compound & space group & functional & computed bandgap [eV] \\
\hline
Ag2CdSiSe4 & C2 & PBEsol & 0.59 \\